Crystal, Space group, Method, Remark, HSE06-calculated average altermagnetic (AM) splitting of opposite-spin bands [eV]
NaMnCl3, "I-4, no. 82", a study of an altermagnet's splitting in HSE06 (with r2SCAN+U's k-mesh correction), from a coarse k-mesh, 0.072
Li3Fe2PdF12, Cmm2, a test of r2SCAN+U's magnetic order (no splitting calculated), -, 0.000
Cu2Ni2MnF10, "P21/c, no. 14", a study of an altermagnet's splitting in HSE06 (with r2SCAN+U's k-mesh correction), from a coarse k-mesh, 0.087
Cs3MgMn2Cl9, R3m, a test of r2SCAN+U+rVV10's magnetic order (no splitting calculated), -, 0.000
Cu2NiF6, "P21/c, no. 14", a study of an altermagnet's splitting in HSE06 (with r2SCAN+U's k-mesh correction), from a coarse k-mesh, 0.035
CoCrCl4, "P21212, no. 18", a test of r2SCAN+U+rVV10's magnetic order (no splitting calculated), -, 0.000
AgSb2F12, P-1, a test of r2SCAN+rVV10's magnetic order (no splitting calculated), -, 0.000
CoTeO4, Pnc2, a study of an altermagnet's splitting in HSE06 (with r2SCAN+U+rVV10's k-mesh correction), -, 0.030
KCoO2, P41212, a study of an altermagnet's splitting in HSE06 (with r2SCAN+U's k-mesh correction), from a coarse k-mesh, 0.044
CrAsO4, "P-421m, no. 113", a test of r2SCAN+U's magnetic order (no splitting calculated), -, 0.000
CrVF5, "C2/c, no. 15", a test of r2SCAN+U's magnetic order (no splitting calculated), -, 0.000
CdI2-type VI2, "P-3m1, no. 164", a test of r2SCAN+rVV10's magnetic order (no splitting calculated), -, 0.000
Cu3TiO4, "Pnnm, no. 58", a test of r2SCAN's magnetic order (no splitting calculated), -, 0.000
Tl2CuCoFeS4, "P4222, no. 93", a study of an altermagnet's splitting in HSE06 (with r2SCAN+rVV10's k-mesh correction), from a coarse k-mesh, 0.067
Co2(AsO4)F, I41/amd, a study of an altermagnet's splitting in HSE06 (with r2SCAN+U's k-mesh correction), -, 0.066
O'3-NaNiO2, -, a test of r2SCAN's magnetic order (no splitting calculated), -, 0.000